DFT results

r2SCAN predicts that LuHfC2 [R-3m] has an rms Fermi velocity of 7.02 10⁵ m/s, an unscreened plasma frequency along a of 6.36 eV, an intraband plasma frequency for b-axis polarisation of 6.36 eV and a plasma energy along the c direction of 6.21 eV. r2SCAN predicts that rhombohedral ordered Ta0.5Nb0.5C [R-3m] has an rms Fermi velocity of 8.14 10⁵ m/s, an unscreened plasma frequency along a of 7.34 eV, an intraband plasma frequency for b-axis polarisation of 7.34 eV and a plasma energy along the c direction of 6.63 eV. r2SCAN predicts that tetragonal PdAu3H [P4/nmm] has an rms Fermi velocity of 10.89 10⁵ m/s, an unscreened plasma frequency along a of 7.14 eV, an intraband plasma frequency for b-axis polarisation of 7.14 eV and a plasma energy along the c direction of 6.79 eV. r2SCAN gives orthorhombic ZrNiH3 [Cmcm] an rms Fermi velocity of 4.38 10⁵ m/s, an unscreened plasma frequency along a of 4.38 eV, an intraband plasma frequency for b-axis polarisation of 3.47 eV and a plasma energy along the c direction of 4.02 eV. r2SCAN predicts that tetragonal Zn3Al [P4/mmm] has an rms Fermi velocity of 15.76 10⁵ m/s, an unscreened plasma frequency along a of 11.43 eV, an intraband plasma frequency for b-axis polarisation of 11.43 eV and a plasma energy along the c direction of 11.05 eV. r2SCAN predicts that cubic Ba2HfNbO6 [Fm-3m] has an rms Fermi velocity of 4.14 10⁵ m/s, an unscreened plasma frequency along a of 2.78 eV, an intraband plasma frequency for b-axis polarisation of 2.78 eV and a plasma energy along the c direction of 2.78 eV. r2SCAN predicts that YZr3N4 [Pm-3m] has an rms Fermi velocity of 9.61 10⁵ m/s, an unscreened plasma frequency along a of 7.27 eV, an intraband plasma frequency for b-axis polarisation of 7.27 eV and a plasma energy along the c direction of 7.27 eV. r2SCAN gives orthorhombic Tm2NiGe6 [Cmce] an rms Fermi velocity of 4.24 10⁵ m/s and an intermediate-to-minimum plasma frequency ratio of 1.7. r2SCAN predicts that tetragonal V3Ir2Pt [P4/mmm] has an rms Fermi velocity of 3.77 10⁵ m/s, an unscreened plasma frequency along a of 5.43 eV, an intraband plasma frequency for b-axis polarisation of 5.43 eV and a plasma energy along the c direction of 4.33 eV. r2SCAN gives cubic CdHf3N4 [Pm-3m] an rms Fermi velocity of 10.89 10⁵ m/s, an unscreened plasma frequency along a of 6.37 eV, an intraband plasma frequency for b-axis polarisation of 6.37 eV and a plasma energy along the c direction of 6.37 eV. r2SCAN predicts that tetragonal Zr2CN [P4/mmm] has an rms Fermi velocity of 8.79 10⁵ m/s, an unscreened plasma frequency along a of 6.02 eV, an intraband plasma frequency for b-axis polarisation of 6.02 eV and a plasma energy along the c direction of 6.44 eV. r2SCAN gives orthorhombic Cu3SiAsSe3 [Pmn2_1] an rms Fermi velocity of 3.39 10⁵ m/s, an unscreened plasma frequency along a of 3.02 eV, an intraband plasma frequency for b-axis polarisation of 3.10 eV and a plasma energy along the c direction of 1.68 eV.